Si(100)/Y$_{3}$TaO$_{7}$(010) junction, lattice match 2 by r2SCAN+rVV10 with HSE06 band edges => valence offset (film less substrate) 3.16 eV, conduction offset (film less substrate) -0.788 eV
BaS(100)/FeSi(100) junction, lattice match 3 by r2SCAN+rVV10 with HSE06 band edges => valence offset (film less substrate) -1.48 eV, conduction offset (film less substrate) 0.126 eV
InSb(110)/OsSi(110) junction by r2SCAN+rVV10 with HSE06 band edges => valence offset (film less substrate) -0.600 eV, conduction offset (film less substrate) -1.31 eV
P42/mnm TiO2(100) on I41/amd HfSiO4(110), fit 2 by r2SCAN+rVV10 with HSE06 band edges => valence offset (film less substrate) 0.828 eV, conduction offset (film less substrate) -3.09 eV
SrF$_{2}$(110)/bixbyite-type Pr$_{2}$O$_{3}$(110) junction by r2SCAN+rVV10 with HSE06 band edges (remark: 4f levels left out) => valence offset (film less substrate) -3.27 eV, conduction offset (film less substrate) 0.751 eV
P63/mmc MoTe2(0001) on C2/m MnPS3(001) by r2SCAN+rVV10 with HSE06 band edges => valence offset (film less substrate) 1.73 eV, conduction offset (film less substrate) -0.0485 eV
hexagonal MoS$_{2}$(0001)/Zn$_{2}$PN$_{3}$(100) junction by r2SCAN+rVV10 with HSE06 band edges => valence offset (film less substrate) 0.0706 eV, conduction offset (film less substrate) -2.70 eV
ZnF$_{2}$(110)/AlGaN$_{2}$(010) [wurtzite (10-10)] junction by r2SCAN+rVV10 with HSE06 band edges => valence offset (film less substrate) -1.94 eV, conduction offset (film less substrate) -0.179 eV
LaOBr(001)/BiOI(001) junction by r2SCAN+rVV10 with HSE06 band edges => valence offset (film less substrate) -0.417 eV, conduction offset (film less substrate) 2.60 eV
La$_{3}$TaO$_{7}$(001)/rhombohedral LaAlO$_{3}$(10$\bar{1}$4) junction by r2SCAN+rVV10 with HSE06 band edges => valence offset (film less substrate) 0.576 eV, conduction offset (film less substrate) 0.260 eV
LiCl(100)/InP(100) junction by r2SCAN+rVV10 with HSE06 band edges => valence offset (film less substrate) -2.97 eV, conduction offset (film less substrate) 3.54 eV
AlGaN$_{2}$(100) [wurtzite (11-20)]/K$_{3}$P(10$\bar{1}$0) junction by r2SCAN+rVV10 with HSE06 band edges => valence offset (film less substrate) -2.38 eV, conduction offset (film less substrate) 1.14 eV